Zr₄Co₄NiPd (Pmmn, no. 59), periodic 2/2 multilayer by PET-OMat-S (machine-learned potential) -> isotropic shear modulus μ (Hill approximation) 34.33 GPa, isotropic Young's modulus in the Voigt–Reuss–Hill (VRH) scheme 95.82 GPa, Hill-averaged Poisson ratio 0.396, aggregate compressional wave velocity VP 4.944 km/s, isotropic aggregate VS 2.054 km/s, θD from elastic constants 276.7 K
Bi₂O₃ (P3̄m1, no. 164) by HSE06 hybrid DFT -> isotropic shear modulus μ (Hill approximation) 28.04 GPa, isotropic Young's modulus in the Voigt–Reuss–Hill (VRH) scheme 78.52 GPa, elastic stiffness coefficient c11 198.9 GPa, elastic stiffness coefficient c12 124.9 GPa, elastic stiffness coefficient c13 100.3 GPa, elastic stiffness coefficient c33 152.1 GPa; vs observed: Bi2O3 (β (tetragonal)): Young's modulus 90 GPa (490 nm film on fused quartz, (021) oriented, nanoindentation)
K₂AlInSb₂ (P2₁/m, no. 11), periodic 4/4 multilayer by PET-OMAD-S (machine-learned potential) -> isotropic shear modulus μ (Hill approximation) 8.40 GPa, isotropic Young's modulus in the Voigt–Reuss–Hill (VRH) scheme 22.38 GPa, Hill-averaged Poisson ratio 0.332, aggregate compressional wave velocity VP 2.964 km/s, isotropic aggregate VS 1.488 km/s, θD from elastic constants 153.7 K
Ge₂InGaBi₂Se₂ (P3m1, no. 156), periodic 1/1 multilayer by MACE-MPA-0+D3(BJ) (machine-learned potential) -> isotropic shear modulus μ (Hill approximation) 10.06 GPa, isotropic Young's modulus in the Voigt–Reuss–Hill (VRH) scheme 27.31 GPa, elastic stiffness coefficient c11 56.69 GPa, elastic stiffness coefficient c12 28.48 GPa, elastic stiffness coefficient c13 28.28 GPa, elastic stiffness coefficient c33 29.38 GPa
Au₃Sn (Imm2, no. 44) by PET-MAD-S 1.6 (machine-learned potential) -> isotropic shear modulus μ (Hill approximation) 11.20 GPa, isotropic Young's modulus in the Voigt–Reuss–Hill (VRH) scheme 32.29 GPa, maximum zone-centre phonon frequency ω_max of the modelled cell 132.1 cm⁻¹, Hill-averaged Poisson ratio 0.442, aggregate compressional wave velocity VP 2.663 km/s, isotropic aggregate VS 0.858 km/s
Cr₂Co₂SiGe (P6̄m2, no. 187), periodic 1/1 multilayer by PET-OMat-S (machine-learned potential) -> isotropic shear modulus μ (Hill approximation) 72.33 GPa, isotropic Young's modulus in the Voigt–Reuss–Hill (VRH) scheme 192.9 GPa, maximum zone-centre phonon frequency ω_max of the modelled cell 364.7 cm⁻¹, Hill-averaged Poisson ratio 0.333, aggregate compressional wave velocity VP 6.187 km/s, isotropic aggregate VS 3.095 km/s
MnFe₃PdNi (Pm, no. 6) by PET-OMat-S (machine-learned potential) -> isotropic shear modulus μ (Hill approximation) 77.93 GPa, isotropic Young's modulus in the Voigt–Reuss–Hill (VRH) scheme 196.6 GPa, Hill-averaged Poisson ratio 0.261, aggregate compressional wave velocity VP 5.213 km/s, isotropic aggregate VS 2.964 km/s, θD from elastic constants 427.4 K
BaSrMgZnN (Pmmm, no. 47), periodic 1/1 multilayer by PET-MAD-S 1.6 (machine-learned potential) -> isotropic shear modulus μ (Hill approximation) 27.10 GPa, isotropic Young's modulus in the Voigt–Reuss–Hill (VRH) scheme 66.62 GPa, maximum zone-centre phonon frequency ω_max of the modelled cell 589.2 cm⁻¹, Hill-averaged Poisson ratio 0.229, aggregate compressional wave velocity VP 4.276 km/s, isotropic aggregate VS 2.534 km/s
Cd₃Zn₃SeSTe₄ (P1, no. 1), periodic 2/2 multilayer by PET-MAD-S 1.6 (machine-learned potential) -> isotropic shear modulus μ (Hill approximation) 18.59 GPa, isotropic Young's modulus in the Voigt–Reuss–Hill (VRH) scheme 49.10 GPa, Hill-averaged Poisson ratio 0.320, aggregate compressional wave velocity VP 3.572 km/s, isotropic aggregate VS 1.837 km/s, θD from elastic constants 199.3 K
La2ZrTiSi2 (P-4m2) by MACE-MPA-0 (machine-learned potential) -> isotropic shear modulus μ (Hill approximation) 23.63 GPa, isotropic Young's modulus in the Voigt–Reuss–Hill (VRH) scheme 62.16 GPa, elastic stiffness coefficient c11 94.09 GPa, elastic stiffness coefficient c12 61.87 GPa, elastic stiffness coefficient c13 35.53 GPa, elastic stiffness coefficient c33 68.82 GPa
MoWCoNi (P4/mmm, no. 123), periodic 2/2 multilayer by GGA-PBEsol -> isotropic shear modulus μ (Hill approximation) 123.4 GPa, isotropic Young's modulus in the Voigt–Reuss–Hill (VRH) scheme 322.4 GPa, Hill-averaged Poisson ratio 0.306
MoWSiGe₃ (Cm, no. 8), periodic 2/2 multilayer by PET-MAD-S 1.6 (machine-learned potential) -> isotropic shear modulus μ (Hill approximation) 146.6 GPa, isotropic Young's modulus in the Voigt–Reuss–Hill (VRH) scheme 343.0 GPa, Hill-averaged Poisson ratio 0.170, aggregate compressional wave velocity VP 6.079 km/s, isotropic aggregate VS 3.833 km/s, θD from elastic constants 514.0 K
Y₂CuAgO₄ (P3̄m1, no. 164), periodic 2/2 multilayer by MACE-MPA-0 (machine-learned potential) -> isotropic shear modulus μ (Hill approximation) 31.78 GPa, isotropic Young's modulus in the Voigt–Reuss–Hill (VRH) scheme 86.59 GPa, Hill-averaged Poisson ratio 0.363, aggregate compressional wave velocity VP 5.333 km/s, isotropic aggregate VS 2.476 km/s, θD from elastic constants 325.8 K
Ti₄CrMoCo₂ (P4/mmm, no. 123), periodic 1/1 multilayer by MACE-MPA-0 (machine-learned potential) -> isotropic shear modulus μ (Hill approximation) 51.77 GPa, isotropic Young's modulus in the Voigt–Reuss–Hill (VRH) scheme 140.5 GPa, elastic stiffness coefficient c11 232.0 GPa, elastic stiffness coefficient c12 150.4 GPa, elastic stiffness coefficient c13 113.8 GPa, elastic stiffness coefficient c33 250.1 GPa
Ti2SiGe (Pmc21), 1 + 1 superlattice by MACE-MPA-0 (machine-learned potential) -> isotropic shear modulus μ (Hill approximation) 78.37 GPa, isotropic Young's modulus in the Voigt–Reuss–Hill (VRH) scheme 199.1 GPa, maximum zone-centre phonon frequency ω_max of the modelled cell 353.3 cm⁻¹, Hill-averaged Poisson ratio 0.270, aggregate compressional wave velocity VP 6.850 km/s, isotropic aggregate VS 3.843 km/s
PdAg₂Au₂ (Pmmm, no. 47), periodic 1/1 multilayer by EAM (force field) -> isotropic shear modulus μ (Hill approximation) 36.39 GPa, isotropic Young's modulus in the Voigt–Reuss–Hill (VRH) scheme 100.9 GPa, Hill-averaged Poisson ratio 0.386, aggregate compressional wave velocity VP 3.668 km/s, isotropic aggregate VS 1.582 km/s, θD from elastic constants 209.6 K
Ni₂Pd₂Au (Pmmn, no. 59), periodic 2/2 multilayer by MACE-MPA-0 (machine-learned potential) -> isotropic shear modulus μ (Hill approximation) 50.01 GPa, isotropic Young's modulus in the Voigt–Reuss–Hill (VRH) scheme 135.5 GPa, Hill-averaged Poisson ratio 0.355, aggregate compressional wave velocity VP 4.263 km/s, isotropic aggregate VS 2.023 km/s, θD from elastic constants 279.0 K
Zr8MnNi (C2/m), 1 + 1 superlattice by MACE-MPA-0 (machine-learned potential) -> isotropic shear modulus μ (Hill approximation) 27.16 GPa, isotropic Young's modulus in the Voigt–Reuss–Hill (VRH) scheme 74.56 GPa, Hill-averaged Poisson ratio 0.372, aggregate compressional wave velocity VP 4.422 km/s, isotropic aggregate VS 1.994 km/s, θD from elastic constants 244.6 K
Ba₂AlGaSn₂H₂ (P3m1, no. 156), periodic 1/1 multilayer by PET-MAD-S 1.6 (machine-learned potential) -> isotropic shear modulus μ (Hill approximation) 29.96 GPa, isotropic Young's modulus in the Voigt–Reuss–Hill (VRH) scheme 72.66 GPa, elastic stiffness coefficient c11 99.49 GPa, elastic stiffness coefficient c12 19.21 GPa, elastic stiffness coefficient c13 26.07 GPa, elastic stiffness coefficient c33 51.68 GPa
Mo6AlPt (P-4m2), 2 + 2 superlattice by PET-MAD-S 1.6 (machine-learned potential) -> isotropic shear modulus μ (Hill approximation) 114.8 GPa, isotropic Young's modulus in the Voigt–Reuss–Hill (VRH) scheme 291.4 GPa, Hill-averaged Poisson ratio 0.269, aggregate compressional wave velocity VP 5.799 km/s, isotropic aggregate VS 3.262 km/s, θD from elastic constants 434.8 K
SrInSnH (P3m1, no. 156) by SevenNet-l3i5 (machine-learned potential) -> isotropic shear modulus μ (Hill approximation) 11.03 GPa, isotropic Young's modulus in the Voigt–Reuss–Hill (VRH) scheme 29.65 GPa, elastic stiffness coefficient c11 58.08 GPa, elastic stiffness coefficient c12 33.55 GPa, elastic stiffness coefficient c13 22.85 GPa, elastic stiffness coefficient c33 31.89 GPa
MoWPt₄Pd₄ (P2/m, no. 10), periodic 1/1 multilayer by EAM (force field) -> isotropic shear modulus μ (Hill approximation) 42.53 GPa, isotropic Young's modulus in the Voigt–Reuss–Hill (VRH) scheme 119.8 GPa, Hill-averaged Poisson ratio 0.408, aggregate compressional wave velocity VP 4.126 km/s, isotropic aggregate VS 1.627 km/s, θD from elastic constants 220.8 K
TiMnCo₄Sn₂ (P4/nmm, no. 129), periodic 2/2 multilayer by PET-OMat-S (machine-learned potential) -> isotropic shear modulus μ (Hill approximation) 81.84 GPa, isotropic Young's modulus in the Voigt–Reuss–Hill (VRH) scheme 209.6 GPa, Hill-averaged Poisson ratio 0.281, aggregate compressional wave velocity VP 5.562 km/s, isotropic aggregate VS 3.072 km/s, θD from elastic constants 425.0 K
Ba₂Ga₆SiGe (Aem2, no. 39), periodic 2/2 multilayer by PET-MAD-S 1.6 (machine-learned potential) -> isotropic shear modulus μ (Hill approximation) 24.87 GPa, isotropic Young's modulus in the Voigt–Reuss–Hill (VRH) scheme 64.13 GPa, Hill-averaged Poisson ratio 0.289, aggregate compressional wave velocity VP 3.756 km/s, isotropic aggregate VS 2.045 km/s, θD from elastic constants 241.8 K
Ta5Mn (Cmmm) by SevenNet-l3i5 (machine-learned potential) -> isotropic shear modulus μ (Hill approximation) 33.06 GPa, isotropic Young's modulus in the Voigt–Reuss–Hill (VRH) scheme 94.08 GPa, maximum zone-centre phonon frequency ω_max of the modelled cell 215.8 cm⁻¹, Hill-averaged Poisson ratio 0.423, aggregate compressional wave velocity VP 4.001 km/s, isotropic aggregate VS 1.464 km/s
CoAgPtNiAl₄ (Pmm2, no. 25), periodic 2/2 multilayer by MACE-MPA-0 (machine-learned potential) -> isotropic shear modulus μ (Hill approximation) 51.90 GPa, isotropic Young's modulus in the Voigt–Reuss–Hill (VRH) scheme 140.3 GPa, Hill-averaged Poisson ratio 0.352, aggregate compressional wave velocity VP 5.287 km/s, isotropic aggregate VS 2.529 km/s, θD from elastic constants 355.4 K
BaMgPb (Pnma, no. 62) by PET-OMAD-S (machine-learned potential) -> isotropic shear modulus μ (Hill approximation) 20.25 GPa, isotropic Young's modulus in the Voigt–Reuss–Hill (VRH) scheme 48.88 GPa, maximum zone-centre phonon frequency ω_max of the modelled cell 197.4 cm⁻¹, Hill-averaged Poisson ratio 0.207, aggregate compressional wave velocity VP 2.949 km/s, isotropic aggregate VS 1.792 km/s
Ba₂CuAgSb₂ (P6̄m2, no. 187), periodic 1/1 multilayer by GGA-PBEsol -> isotropic shear modulus μ (Hill approximation) 28.99 GPa, isotropic Young's modulus in the Voigt–Reuss–Hill (VRH) scheme 72.32 GPa, maximum zone-centre phonon frequency ω_max of the modelled cell 171.0 cm⁻¹, Hill-averaged Poisson ratio 0.247, aggregate compressional wave velocity VP 3.641 km/s, isotropic aggregate VS 2.110 km/s
FeNi4 (I4/m) by MEAM (force field) -> isotropic shear modulus μ (Hill approximation) 83.66 GPa, isotropic Young's modulus in the Voigt–Reuss–Hill (VRH) scheme 217.5 GPa, elastic stiffness coefficient c11 273.3 GPa, elastic stiffness coefficient c12 121.5 GPa, elastic stiffness coefficient c13 146.8 GPa, elastic stiffness coefficient c33 251.5 GPa
CuAgSc2S4 (I-4), 1 + 1 superlattice by MACE-MPA-0 (machine-learned potential) -> isotropic shear modulus μ (Hill approximation) 10.22 GPa, isotropic Young's modulus in the Voigt–Reuss–Hill (VRH) scheme 28.97 GPa, maximum zone-centre phonon frequency ω_max of the modelled cell 324.2 cm⁻¹, Hill-averaged Poisson ratio 0.418, aggregate compressional wave velocity VP 4.538 km/s, isotropic aggregate VS 1.703 km/s
ordered Hf₀.₅Zr₀.₅N (P6₃/mmc, no. 194) by PET-OMat-S (machine-learned potential) -> isotropic shear modulus μ (Hill approximation) 159.1 GPa, isotropic Young's modulus in the Voigt–Reuss–Hill (VRH) scheme 389.9 GPa, elastic stiffness coefficient c11 452.4 GPa, elastic stiffness coefficient c12 136.5 GPa, elastic stiffness coefficient c13 129.0 GPa, elastic stiffness coefficient c33 436.4 GPa
CsRbZn₂SbP (P3m1, no. 156), periodic 1/1 multilayer by PET-OMat-S (machine-learned potential) -> isotropic shear modulus μ (Hill approximation) 18.61 GPa, isotropic Young's modulus in the Voigt–Reuss–Hill (VRH) scheme 45.37 GPa, maximum zone-centre phonon frequency ω_max of the modelled cell 233.9 cm⁻¹, Hill-averaged Poisson ratio 0.219, aggregate compressional wave velocity VP 3.472 km/s, isotropic aggregate VS 2.082 km/s